{"formula": "trigonal SnZrHfO6", "sg": "No. 156", "case": "at 10 GPa", "xc": "r2SCAN+rVV10", "hole conductivity effective mass (directional harmonic mean) [m0]": 0.956}
{"formula": "trigonal Ti2NbO6", "sg": "No. 164", "xc": "DFT-PBE", "calculated density [g/cm³]": 5.349, "average nearest-neighbor distance ⟨d_NN⟩ [Å]": 2.053, "unit-cell parameter a [Å]": 3.492, "cell parameter along the c axis [Å]": 8.365, "average distance from the Ti site to its 8 nearest neighbors [Å]": 2.130}
{"formula": "B2NP", "sg": "P-6m2", "xc": "mBJ", "CBM effective mass [m0]": 0.09}
{"formula": "MgZnO2", "sg": "P-4m2", "case": "-1% biaxial strain in the (001) plane", "measured": "Mg0.5Zn0.5O (alloy): band gap = 4.5 eV (film, metastable solid solution)", "xc": "PBEsol0", "calculated E_g [eV]": 4.42}
{"formula": "Cu3NbSe2S2", "sg": "Cmm2", "xc": "DFT-PBEsol", "formation energy [eV atom⁻¹]": -0.56}
{"formula": "orthorhombic CuCoSi2", "sg": "No. 26", "case": "(001) in-plane biaxial strain of +0.75%", "xc": "DFT-PBE", "density of electronic states g(E) within roughly 0.2 eV on either side of the Fermi level [states/eV per atom]": 0.309}
{"formula": "tetragonal Sn2LaKO6", "sg": "No. 121", "case": "-2.25% equibiaxial strain in (001), other strain components zero", "xc": "DFT (r2SCAN)", "calculated min. direct gap [eV]": 2.922}
{"formula": "trigonal AuSbPF", "sg": "No. 156", "xc": "optB88-vdW", "density of electronic states g(E) within roughly 0.2 eV on either side of the Fermi level [states/eV per atom]": 0.540, "Fermi-surface average of v_F [10⁵ m/s]": 4.964}